amorphous InGaZnO4 surface bearing 6.9 OH groups per nm², reaction SiMe3(NMe2) → SiMe3* + NMe2* (SiMe3(NMe2) = (dimethylamino)trimethylsilane), 1.16 nm² surface unit cell
functional: HSE06-D3(BJ)//r²SCAN+rVV10
remark: not checked against measurements; one patch of a glass that a learned potential made; the slab has a lower form
reaction energy before product desorption, relative to the separated reactants: -1.51 eV

hexagonal dipalladium silicide (Pd2Si) (#189), Fuchs–Sondheimer p = 0, no grain-boundary scattering, averaged over orientations
functional: PBEsol + a Boltzmann size-effect model
remark: not checked against measurements; its bulk resistivity comes from a calculation that missed its lab check
ρ(295 K) of a square wire, w = h = 5 nm: 59.9 uOhm cm
ρ(295 K) of a square wire, w = h = 10 nm: 39.9 uOhm cm
ρ(295 K) of a square wire, w = h = 20 nm: 29.8 uOhm cm
ρ(295 K) of a square wire, w = h = 50 nm: 24.0 uOhm cm

wurtzite GaN(0001) capacitor with short-circuited Pd(111) electrodes, 8-cation-plane slab, fcc Pd epitaxially strained to the slab, atomically abrupt contacts, no domain walls
functional: RPBE on r²SCAN+rVV10 geometries
remark: the same calculation in r2SCAN+rVV10 missed its lab check; includes any change in the interface's bonding
change in electron Schottky barrier height on polarization reversal (P away from minus toward the electrode): 0.22 eV

gas-phase dissociation BMeF⁺ → BF⁺ + CH3
functional: ωB97M-V//ωB97X-D3(BJ)
remark: not checked against measurements
ΔE of dissociation at 0 K: 6.36 eV

reaction Rh(MeCp)* + O* → Rh(cyclo[C(CH2)CHCHCHCH])* + OH* on Rh(211)
functional: RPBE//rev-vdW-DF2
remark: this method puts whole depositions too far uphill
surface reaction energy ΔE, each adsorbate in its own cell: -0.25 eV

bare NiSi(010), in the setting Pnma, whose b is the shortest axis, surface Ni atom (bonded to 4 Si, and to Cl of the adsorbate; 0.2 Å above the adsorbate-free surface's top heavy atom; one of 2 alike) beside intact adsorbed SiMeCl3, coverage 0.89 per nm²
functional: RPBE ΔSCF on r²SCAN+rVV10 geometries
remark: its lab check passed, but had no case like this; the thin slab distorts; the surface is metastable, as it has a lower form; at best metastable, as a reacted form is lower
Ni 2p3/2 CLS relative to the substrate component: -0.86 eV

amorphous SiO2 surface bearing 4.1 OH groups per nm², bis(ethylcyclopentadienyl)ruthenium adsorbed on a full inhibitor layer of butanoic acid (bound by nPrCOOH + OH* → C4H7O2* + H2O; 3.4 per nm²), 1.45 nm² surface unit cell
functional: rev-vdW-DF2//r²SCAN+rVV10
remark: not checked against measurements; one patch of a glass that a learned potential made; the slab has a lower form
adsorption energy for molecular (undissociated) adsorption, negative if favourable: -0.80 eV

oxygen vacancy near the interface of silicon (110) with SiO2, at a depth of 3.5 Å in amorphous SiO2 from interface 1, 2-fold coordinated by Si
functional: r²SCAN
remark: one site in one model; not converged with the cell's size; the same calculation in HSE06 missed its lab check
effective U for charge state +1: -0.95 eV

initially bare diamond(100), with symmetric dimers (2×1), after adsorbing 11.9 F per nm², removal of one surface atom as CF(g), 1.01 nm² cell
functional: HSE06//r²SCAN+rVV10
remark: not checked against measurements; an upper bound; r2SCAN+rVV10's magnetism here may be an artefact
ΔE_removal at the most favorable site found, with any ligands drawn from the surface: 8.73 eV

NH2/NH-terminated amorphous Si3N4 (4.3 NH2/nm², 4.3 NH/nm²), reaction Ru(dmbd)(CO)3 → RuC9H10O3(NH2)* (in which the surface's Si-N bond parts, with what it took from the surface in brackets; Ru(dmbd)(CO)3 = tricarbonyl(2,3-dimethylbutadiene)ruthenium) at a full inhibitor layer of butanal (bound by butanal → C4H8O*; 0.9 per nm²), 1.16 nm² slab cell, gas phase at 10 Pa
functional: transition-state theory on rev-vdW-DF2//r²SCAN+rVV10
remark: not checked against measurements; its edge-sharing tetrahedra may be unusually reactive; one patch of a glass that a learned potential made; the product can fall back, so it assumes a further step that takes 1 s; the slab has a lower form; with estimated vibrations
log10(r_net / s⁻¹) per site at 150 °C, competing reactions neglected: -18.5
log10(r_net / s⁻¹) per site at 250 °C, competing reactions neglected: -18.1
log10(r_net / s⁻¹) per site at 350 °C, competing reactions neglected: -17.8

gas-phase ion-pair formation e⁻ + PMe2(NHtBu) → PMe(NHtBu)⁺ + CH3⁻ + e⁻
functional: r²SCAN-D4//ωB97X-D3(BJ)
remark: not checked against measurements
thermodynamic energy threshold E_thr at 0 K: 9.01 eV

gaseous BMe2Et⁺, doublet, cation of: ethyldimethylborane
functional: ωB97X-D3(BJ)
Hirshfeld spin population summed over the atoms of the ethyl ligand: 0.63

AlN(0001) slab in which three of every four top aluminum atoms carry NH2 and the fourth carries NH3, (cyclopentadienyl)trimethoxohafnium adsorbed, 1.00 nm² surface unit cell
functional: r²SCAN+rVV10
remark: not checked against measurements; the polar slab has an unscreened field
adsorption energy for molecular (undissociated) adsorption, negative if favourable: -0.80 eV

gas-phase dissociative electron attachment e⁻ + SnMe2Br → SnMeBr + CH3⁻
functional: r²SCAN-D4//ωB97X-D3(BJ)
remark: not checked against measurements
thermodynamic energy threshold E_thr at 0 K: 1.45 eV

bond scission of adsorbed SiIOCH3 that gives CH3O* and SiI* on the Si-terminated (10-12) surface of NbSi2
functional: rev-vdW-DF2
remark: not checked against measurements; the surface itself rearranges; a pose with a barely broken bond is lower
surface reaction energy ΔE, each adsorbate in its own cell: -0.71 eV

a single Cu adatom at a B step (with a triangular microfacet), with Sb in every second site of its edge, of Cu(111)
functional: r²SCAN+rVV10
remark: the adatom is metastable, as it's lower once it enters or rearranges the surface; the added element's arrangement is assumed
energy change on moving from the terrace to the foot of the step: -0.487 eV